Within transition-state theory on rev-vdW-DF2//r²SCAN+rVV10 (no better than guessing on published processes), the initial uptake of bis(acetylacetonato)dicarbonylruthenium with no inhibitor on native tungsten oxide, modeled as amorphous WO$_3$ with 4.1 OH groups per nm², relative to amorphous SiO$_2$ with 4.1 OH groups per nm² (under 10 Pa of precursor) (remark: this method missed its lab check on sticking probabilities; first steps on ideal surfaces, not a film's selectivity; one patch of a glass that a learned potential made; the limits are for a further step that takes 1 s or no time; the slab has a lower form; this approach missed its lab check on selectivity; uptake on SiO2 is rough; uptake on oxidised W may be too high) is found to have a lower bound of log10 of the oxidized-W-to-SiO$_2$ uptake-rate ratio at 150 °C of 0.0 and an upper limit of log10 of the uptake rate on oxidised W over that on SiO$_2$ at 150 °C of 5.9.